First-principles data

## BiRhSe in P213
HSE06 results
calculated direct band gap: 1.02 eV
calculated band gap with SOC: 0.55 eV
calculated minimum direct band gap with spin-orbit coupling: 0.93 eV

## BiZnTi4 in Cmmm, no. 65
r²SCAN results
N(EF): 0.50 per eV per atom

## Mg2V2O7 in P-1
r²SCAN results
electron effective mass at 20° from the normal to the ac plane: 7.6 mₑ
electron effective mass in a direction tilted 25 degrees from the c axis: 15 mₑ
conduction-band effective mass 38° off the bc-plane normal: 18 mₑ

## SnZn2Sc3 in Cmmm, no. 65
r²SCAN results
C11: 156 GPa
C12: 11.5 GPa
C13: 79.7 GPa
C22: 155 GPa
C23: 61.4 GPa
C33: 91.5 GPa

## Rb2BaNpS4 in P2/m
r2SCAN+rVV10 shifted to the HSE06 gap results
n at 589 nm along the indicatrix axis 35° from the crystallographic c axis: 2.06
RI at 589 nm (along b): 2.27
index of refraction at 17° to the a-axis for a wavelength of 589 nm: 2.29

## Pd2Au5In in Pbam
r²SCAN results
number of electrons in occupied 5p states per In atom: 2.2
occupied In 5p band center relative to the Fermi level: -4.37 eV

## K2TiO3 in Cmcm
r²SCAN results
electron DOS effective mass: 2.5 mₑ
effective density of states in the conduction band at 300 K: 9.7e+19 per cm³
energy separation to the next conduction band: 0.67 eV
effective mass (holes): 2.3 mₑ
density of states effective mass of holes: 4.6 mₑ
Nv at 300 K: 2.5e+20 per cm³

## InSr3O in P6_3/mmc, no. 194
HSE06 results
magnitude of the largest In magnetic moment within atomic spheres: 0.30 μB

## Cu3AgF6 in C2/m, no. 12
r²SCAN results
volume magnetization μ0M: 0.19 T
spin polarization of the density of states at the Fermi level: -100 %

## Bi2Pd2TiMg in I-42d, no. 122
r²SCAN results
average electron effective mass: 0.65 mₑ

## InScY in P6_3/mmc, no. 194
r²SCAN results
real permittivity ε′ at 633 nm: -0.95
imaginary part of the relative permittivity at 633 nm: 16

## C4H4N6S2 in C2/c, no. 15
r2SCAN+rVV10 results
number of electrons in occupied 3p states per S atom: 3.9
VBM-referenced center of mass of the occupied S 3p partial DOS: -2.11 eV

## Rh2ScB2 in I4/mmm, no. 139
r²SCAN results
imaginary part of the dielectric constant due to interband transitions at 0.5 eV: 30
imaginary part of the dielectric constant due to interband transitions at 0.75 eV: 30
imaginary part of the dielectric constant due to interband transitions at 1 eV: 25
imaginary part of the dielectric constant due to interband transitions at 1.25 eV: 14
imaginary part of the dielectric constant due to interband transitions at 1.5 eV: 19
imaginary part of the dielectric constant due to interband transitions at 2 eV: 23

## Sn2S3O12 in R-3, no. 148
r2SCAN shifted to the HSE06 gap results
refractive index perpendicular to the c axis at 589 nm: 1.69
refractive index along the c axis at 589 nm: 1.70

## LaCu3Au2 in P6/mmm
r²SCAN results
imaginary part of the dielectric constant due to interband transitions at 3 eV: 10
imaginary part of the dielectric constant due to interband transitions at 5 eV: 5.8

## PdSrAs2 in Cmcm, no. 63
r²SCAN results
average volume of strontium atoms by Bader partitioning: 19.1 Å³
average volume of palladium atoms by Bader partitioning: 20.1 Å³
average volume of arsenic atoms by Bader partitioning: 24.7 Å³